Formula & Space group & Theory & Result \\
\hline
trigonal Al$_3$CuCo$_2$ & P$\bar{3}$m1, trigonal & DFT-r2SCAN & magnetic moment per atom 0.0 μ_B/atom \\
Nb2Se & P4/nmm & r2SCAN+rVV10 & density ρ 7.71 g/cm³; energy above the convex hull of competing phases 7 meV atom⁻¹; cohesive energy 6.04 eV atom⁻¹; D(E$_F$) 0.61 per eV per atom \\